Computed values

beta-trisilicon tetranitride (space group P6$_{3}$/m, no. 176), Fe$_{i}$, neutral, 2 unpaired electrons / r2SCAN / radial distance R of the 6 nearest N atoms from Fe 2.47 Å